Simulation summary

| Formula | System | Method | Remark | Result |
|---|---|---|---|---|
| 4H-SiC | nearest-neighbor Mg_Si–B_C pair, 4H polytype, charge -2, spin 1/2, on the quasi-cubic site of C and the quasi-cubic site of Si, about C3v symmetry, nucleus: Si with 4 C at 1.82 to 1.91 Å, 4.95 Å from the atom with the most spin, mean of 3 alike | PBEsol on HSE06 geometries | - | net spin on the atom (in its Voronoi cell) 0.006 electrons |
| zinc-blende GaP | nearest-neighbor V_P–Te_P pair, charge +2 | r2SCAN | such values missed their lab check, which had only other elements; one k-point can split like atoms by about 0.3 eV | initial-state Ga 2p binding-energy shift from the perfect crystal (one atom 1.5 Å from the defect's centre) 1.18 eV; initial-state P 2p binding-energy shift from the perfect crystal (mean over 2 atoms 3.3 Å from the defect's centre) 0.43 eV; initial-state Ga 2p binding-energy shift from the perfect crystal (mean over 2 atoms 3.3 Å from the defect's centre, the lower in value of 2 sorts there) 0.74 eV; initial-state Ga 2p binding-energy shift from the perfect crystal (mean over 2 atoms 3.3 Å from the defect's centre, the higher in value of 2 sorts there) 1.27 eV; initial-state P 2p binding-energy shift from the perfect crystal (mean over 2 atoms 3.4 Å from the defect's centre) 0.79 eV; initial-state Ga 2p binding-energy shift from the perfect crystal (one atom 3.7 Å from the defect's centre) 0.97 eV |
| shorted FeCAP made of (001)-oriented Pca21 Hf0.5Zr0.5O2 and (111)-oriented, tantalum-terminated TaN electrodes | 8 cation planes thick, ordered alloy, rock-salt TaN strained to fit the film, abrupt single-domain model, polarization counted from cubic fluorite, with 1/2 O removed and 1/2 N added for each outermost cation at its top interface, polarized toward the top interface | PBEsol with a finer k-mesh on r2SCAN+rVV10 geometries | not checked against measurements; an electrode reconstructed; an electrode reconstructed in the reference capacitor; includes any change in the interface's reconstruction | energy change from the stoichiometric interface (relative to O2 and N2 at 0 K, uncorrected) 2.11 eV per O replaced |
| amorphous Al2O3 layer on beta-Ga2O3(-201) | O atom (bonded to 3 Ga at 1.86 to 1.95 Å; 2.5 Å from the defect's centre; 6.0 Å into the β-Ga2O3 from the other interface) at an O vacancy (charge 0; 6.0 Å into the β-Ga2O3 from the interface) in a stack | r2SCAN ΔSCF on HSE06 geometries | atoms' shifts narrowly missed their lab check; one small model of the interface; the glass has partly ordered | core-level O 1s binding-energy shift (relative to the same atom without the defect) 0.20 eV |
| amorphous HfO2 with 6.7 OH per nm² | C atom (in C6H17HfN2O; bonded to 2 H, N and C; 1.1 Å below the adsorbate-free surface's top heavy atom) of the adsorbed product of the step O-Hf(NEtMe)3* + H2O → O-Hf(NEtMe)2(OH)* + HNEtMe (earlier: Hf(NEtMe)4 binds at O-H and loses NEtMe as HNEtMe), coverage 0.84 per nm² | HSE06 ΔSCF on r2SCAN+rVV10 geometries | not checked against measurements; one small patch, and a learned potential made the glass; the product may have lower forms | core-level C 1s binding-energy shift (relative to C bonded to 2 H, N and C in gaseous Hf(NEtMe)4) -1.17 eV |
| Ag diffusion along the coincidence interface between Ir (111) and the O-terminated (0001) face of α-quartz SiO2 | matched at 13:4 surface cells, rotated by 13.9°, SiO2 strained by -0.4% and -0.4% | RPBE | the same calculation in r2SCAN missed its lab check; an idealized interface | activation energy including any defect formation (along [-101]) 2.19 eV; activation energy including any defect formation (along [1-21]) 2.19 eV; activation energy in the easiest direction minus the bulk's -1.59 eV; activation energy in the easiest direction minus the bulk's, plus the segregation energy -3.32 eV |
| reaction TiCpCl3* → TiCpCl2* + Cl* on Si-terminated C54-TiSi2(111) precovered with 8.8 Cl per nm² | 1.36 nm² cell | RPBE//rev-vdW-DF2 | the surface itself rearranges; the layer rearranges into a lower form than its reference; the layer has a lower arrangement that the search missed; counts from the reactant's rearranged layer; the top may be too high, as its layer is in a higher form than the reactant's; the search may have missed a lower arrangement of the layer; may include a further rebuilding of the surface; no saddle, and the path may rise further; the reactant is unbound in this method, so this means little | energy of the proposed path's top above the adsorbed reactant 3.04 eV |
| reaction Ru(EtCp)(dmpd)* → Ru(CH3C(CH)CHC(CH2)CH3)(EtCp)* + H* on Ru(10-15) precovered with 1.2 (EtCp) per nm² | 1.69 nm² cell, dmpd: 2,4-dimethylpentadienyl | harmonic transition-state theory on optB88-vdW//rev-vdW-DF2 | the same calculation in rev-vdW-DF2 missed its lab check on clean surfaces' barriers; may be too fast, as any rise to the separated fragments isn't counted | log10 of the forward rate constant in s⁻¹ (200 °C) 9.7; log10 of the forward rate constant in s⁻¹ (300 °C) 10.2; log10 of the forward rate constant in s⁻¹ (400 °C) 10.6; log10 of the reaction probability per collision from the gas (300 °C, if the layer doesn't block it) 0.0 |
| gas-phase proton-transfer reaction SiHBr3 + H2 → SiH2Br2 + HBr | - | PBE0-D3(BJ)//ωB97X-D3(BJ) | - | reaction enthalpy at 298 K 74.2 kJ/mol |
| w-AlN | nearest-neighbor S_N–Mg_Al pair, charge +1, spin 1/2, about Cs symmetry, nucleus: Al with 4 N at 1.87 to 1.90 Å, 1.9 Å from the atom with the most spin, mean of 2 alike | DD-PBE0 on HSE06 geometries | the isotropic part lacks core polarization | isotropic ²⁷Al hyperfine coupling a -26.2 MHz; axial ²⁷Al hyperfine coupling b (A∥ = a + 2b) 0.74 MHz |
| dimer-reconstructed Si(100)-(2×1) surface with each dimer atom capped by one Br | etch step (*Si)2SiBr2 → the surface without it + SiBr2(g) (SiBr2 leaving; once the site has reacted with 1 Br2), 1.18 nm² cell | r2SCAN+rVV10 | includes the strain of a crowded layer; one ligand starts as a bridge to another atom; other bonds change too | zero-point correction to the activation barrier -0.05 eV |
| NH3* → NH2* + H* on Ir(211) at a MeCp precoverage of 1.6 nm⁻² | 1.82 nm² cell | rev-vdW-DF2 | not checked against measurements | reaction energy (each species adsorbed separately) -0.70 eV |